Computed values

hybrid DFT (HSE06) run on complex of a Si vacancy and added H near the a-SiO₂/a-InGaZnO₄ heterointerface, 1.8 Å into the a-SiO₂ from interface 1 (remark: one site in one model; this method missed its lab check) finished: isotropic O-17 hyperfine coupling constant of the atom with the largest spin density, charge state 0 = -48.4 MHz